Simulation summary

- monoclinic In2TeSe (C2/m, no. 12), ultrathin sheet, 1L: HSE06@PBE calculated lowest direct bandgap 1.989 eV
- trigonal Pt4O4SeS3 (P3m1, no. 156), ultrathin sheet, 1L: HSE06@PBE calculated lowest direct bandgap 2.341 eV
- trigonal NaK2Cl3 (P-3m1, no. 164): HSE06@PBE calculated lowest direct bandgap 6.248 eV
- monoclinic Zn2Cd3Se4Te (Cm, no. 8): HSE06@PBE calculated lowest direct bandgap 1.371 eV